Calculated properties

Q: What does PBEsol give for a neutral P vacancy (V_P) in NbPS (Immm) (30 atoms/cell) (remark: doubtful)?
A: The density of states within about 0.4 eV of the Fermi level is 0.507 states/eV per atom.